bare α-Al2O3(0001), ordered monolayer of the thiol C12H23F3S (R-SH → RS* + H*, R = 12,12,12-trifluorododecyl, H* on a surface anion), 3.41 molecules per nm², 2 per cell / rev-vdW-DF2 (remark: this kind of calculation missed its lab check) / z_max(molecules) − z_max(uncoated surface), excluding H atoms: 12.9 Å